Computed values

Calculations on Ga1 Ni2 O6 Rb1 (C2/m, no. 12) (temperature: 300) with Boltzmann equation in r2SCAN+U yield an average lattice thermal conductivity at room temperature from the Boltzmann transport equation with r2SCAN+U of 12.28 W/mK, a lattice thermal conductivity along the least conductive direction at room temperature (r2SCAN+U) of 1.83 W/mK, a r2SCAN+U anisotropy ratio (max/min) of the lattice thermal conductivity at room temperature of 9.7, a mean phonon Γ/ω (r2SCAN+U, 300 K) of 0.9 % and a coherence fraction κ_C/κ_L at room temperature (r2SCAN+U, BTE) of 1.51 %. With Boltzmann equation in r2SCAN+U, we obtain for triclinic bismuth nickelate (temperature: 300) (remark: without scattering by spins) an average lattice thermal conductivity at room temperature from the Boltzmann transport equation with r2SCAN+U of 3.20 W/mK, a lowest directional κ_L at room temperature (r2SCAN+U, phonon BTE) of 2.63 W/mK and a ratio of maximum to minimum directional lattice thermal conductivity at room temperature from the Boltzmann transport equation with r2SCAN+U of 1.47. Calculations on cuprite (copper(I) oxide) (temperature: 300, grain: 50) with Boltzmann equation in r2SCAN+U yield an average lattice thermal conductivity at room temperature from the Boltzmann transport equation with r2SCAN+U of 2.96 W/mK, a lowest directional κ_L at room temperature (r2SCAN+U, phonon BTE) of 2.96 W/mK, a ratio of maximum to minimum directional lattice thermal conductivity at room temperature from the Boltzmann transport equation with r2SCAN+U of 1.00, an average phonon linewidth-to-frequency ratio at room temperature from the Boltzmann transport equation with r2SCAN+U of 4.95 %, a coherence fraction κ_C/κ_L at room temperature (r2SCAN+U, BTE) of 8.33 % and a r2SCAN+U direction-averaged lattice thermal conductivity κ_L for 50 nm grains at room temperature of 2.6 W/mK. When it is measured, the thermal conductivity is 0.0558 W/(cm K) (299.6 K, 99.96% pure, large single crystal). With Boltzmann equation in r2SCAN+U, we obtain for Mg1 Ni3 O4 (Pm3̄m, no. 221) (temperature: 300, grain: 20) (remark: without scattering by spins) an average lattice thermal conductivity at room temperature from the Boltzmann transport equation with r2SCAN+U of 45.97 W/mK, a lowest directional κ_L at room temperature (r2SCAN+U, phonon BTE) of 45.97 W/mK, a ratio of maximum to minimum directional lattice thermal conductivity at room temperature from the Boltzmann transport equation with r2SCAN+U of 1.00 and a r2SCAN+U direction-averaged lattice thermal conductivity κ_L for 20 nm grains at room temperature of 8.7 W/mK. With Boltzmann equation in r2SCAN+U, we obtain for beta-chromium(III) phosphate (temperature: 300, grain: 20) (remark: without scattering by spins) an average lattice thermal conductivity at room temperature from the Boltzmann transport equation with r2SCAN+U of 33.42 W/mK, a lowest directional κ_L at room temperature (r2SCAN+U, phonon BTE) of 29.50 W/mK, a ratio of maximum to minimum directional lattice thermal conductivity at room temperature from the Boltzmann transport equation with r2SCAN+U of 1.38 and a r2SCAN+U direction-averaged lattice thermal conductivity κ_L for 20 nm grains at room temperature of 9.2 W/mK. With Boltzmann equation in r2SCAN+U, we obtain for Ca3 O4 V1 (Pm3̄m, no. 221) (temperature: 300) (remark: without scattering by spins) an average lattice thermal conductivity at room temperature from the Boltzmann transport equation with r2SCAN+U of 17.11 W/mK, a lowest directional κ_L at room temperature (r2SCAN+U, phonon BTE) of 17.11 W/mK and a ratio of maximum to minimum directional lattice thermal conductivity at room temperature from the Boltzmann transport equation with r2SCAN+U of 1.00. Calculations on WO₃ (tungsten(VI) oxide) (P6₃/m, no. 176) (temperature: 300) with Boltzmann equation in r2SCAN+U yield an average lattice thermal conductivity at room temperature from the Boltzmann transport equation with r2SCAN+U of 6.13 W/mK, a mean phonon Γ/ω (r2SCAN+U, 300 K) of 1.7 % and a coherence fraction κ_C/κ_L at room temperature (r2SCAN+U, BTE) of 2.93 %. Calculations on BaCu2O4 (Fmmm) (temperature: 300) with Boltzmann equation in r2SCAN+U yield an average lattice thermal conductivity at room temperature from the Boltzmann transport equation with r2SCAN+U of 13.76 W/mK, a lattice thermal conductivity along the least conductive direction at room temperature (r2SCAN+U) of 4.18 W/mK, a r2SCAN+U anisotropy ratio (max/min) of the lattice thermal conductivity at room temperature of 7.4, a mean phonon Γ/ω (r2SCAN+U, 300 K) of 1.4 % and a coherence fraction κ_C/κ_L at room temperature (r2SCAN+U, BTE) of 2.35 %. With Boltzmann equation in r2SCAN+U, we obtain for O6 Pt2 Ti1 (P4₂/mnm, no. 136) (temperature: 300) an average lattice thermal conductivity at room temperature from the Boltzmann transport equation with r2SCAN+U of 29.86 W/mK, a lowest directional κ_L at room temperature (r2SCAN+U, phonon BTE) of 26.69 W/mK, a ratio of maximum to minimum directional lattice thermal conductivity at room temperature from the Boltzmann transport equation with r2SCAN+U of 1.36, an average phonon linewidth-to-frequency ratio at room temperature from the Boltzmann transport equation with r2SCAN+U of 0.78 % and a coherence fraction κ_C/κ_L at room temperature (r2SCAN+U, BTE) of 1.17 %. Calculations on Ag3 Cu5 O4 (C2/m, no. 12) (temperature: 300) with Boltzmann equation in r2SCAN+U yield an average lattice thermal conductivity at room temperature from the Boltzmann transport equation with r2SCAN+U of 1.37 W/mK, a lowest directional κ_L at room temperature (r2SCAN+U, phonon BTE) of 1.03 W/mK, a ratio of maximum to minimum directional lattice thermal conductivity at room temperature from the Boltzmann transport equation with r2SCAN+U of 1.59, an average phonon linewidth-to-frequency ratio at room temperature from the Boltzmann transport equation with r2SCAN+U of 4.84 % and a coherence fraction κ_C/κ_L at room temperature (r2SCAN+U, BTE) of 20.34 %. Calculations on Cs5Tl3Ni8Cr12O48 (R3) (temperature: 300) with Boltzmann equation in r2SCAN+U (remark: without scattering by spins) yield an average lattice thermal conductivity at room temperature from the Boltzmann transport equation with r2SCAN+U of 0.78 W/mK, a lowest directional κ_L at room temperature (r2SCAN+U, phonon BTE) of 0.76 W/mK and a ratio of maximum to minimum directional lattice thermal conductivity at room temperature from the Boltzmann transport equation with r2SCAN+U of 1.05. Calculations on Cu1 Mo1 O2 (R3̄m, no. 166) (temperature: 300) with Boltzmann equation in r2SCAN+U (remark: without scattering by spins) yield an average lattice thermal conductivity at room temperature from the Boltzmann transport equation with r2SCAN+U of 24.44 W/mK, a lattice thermal conductivity along the least conductive direction at room temperature (r2SCAN+U) of 20 W/mK and a r2SCAN+U anisotropy ratio (max/min) of the lattice thermal conductivity at room temperature of 1.7.